Simulation summary

We ran LDA on a stack of two identically oriented WS2 monolayers gliding from the AbA BcB to the AbA CaC arrangement (at -4% biaxial strain, sites lettered from the bottom, anions in capitals) (remark: not checked against measurements) and found that its Frenkel-Kontorova shear soliton energy is 1.174 eV/nm, its FK-model line energy of a tensile stacking boundary is 1.845 eV/nm and its Frenkel–Kontorova width of a tensile-type domain wall is 7.36 nm. When a bilayer of α-In2Se3 (fourfold side down) on α-In2Se3 (fourfold side up) sliding from AcBbA BcCaB to AcBbA CaAbC stacking (under a vertical pressure of 1 GPa, sites lettered from the bottom, anions in capitals) is calculated with optB86b-vdW (remark: not checked against measurements; a layer's own planes slip at some shifts, so it may keep its form only by symmetry; sensitive to the choice of valence shells), the Frenkel-Kontorova shear soliton energy is 0.766 eV/nm, the FK-model line energy of a tensile stacking boundary is 1.394 eV/nm and the Frenkel–Kontorova width of a tensile-type domain wall is 4.97 nm. When a parallel bilayer of MoS2 sliding from AbA BcB to AbA CaC stacking (under a vertical pressure of 2 GPa, sites lettered from the bottom, anions in capitals) is calculated with optB86b-vdW (remark: not checked against measurements; sensitive to the choice of valence shells), the Frenkel-Kontorova shear soliton energy is 1.246 eV/nm, the FK-model line energy of a tensile stacking boundary is 2.013 eV/nm and the Frenkel–Kontorova width of a tensile-type domain wall is 4.78 nm. When a parallel bilayer of BN sliding from Ab Bc to Ab Ca stacking (at -1% biaxial strain, sites lettered from the bottom, anions in capitals) is calculated with LDA (remark: not checked against measurements), the Frenkel-Kontorova shear soliton energy is 0.738 eV/nm, the FK-model line energy of a tensile stacking boundary is 1.216 eV/nm and the Frenkel–Kontorova width of a tensile-type domain wall is 10.94 nm. We ran rev-vdW-DF2 on an antiparallel-stacked SnS2 bilayer (interlayer sliding, AbC AcB → AbC BaC) (at -4% biaxial strain, sites lettered from the bottom, anions in capitals) (remark: not checked against measurements; sensitive to the choice of valence shells) and found that its Frenkel-Kontorova shear soliton energy is 0.735 eV/nm, its FK-model line energy of a tensile stacking boundary is 1.234 eV/nm and its Frenkel–Kontorova width of a tensile-type domain wall is 6.81 nm. We ran r2SCAN+rVV10 on a parallel bilayer of H-MoTe2 sliding from AbA BcB to AbA CaC stacking (at +4% biaxial strain, sites lettered from the bottom, anions in capitals) (remark: not checked against measurements) and found that its Frenkel-Kontorova shear soliton energy is 0.794 eV/nm, its FK-model line energy of a tensile stacking boundary is 1.302 eV/nm and its Frenkel–Kontorova width of a tensile-type domain wall is 4.98 nm.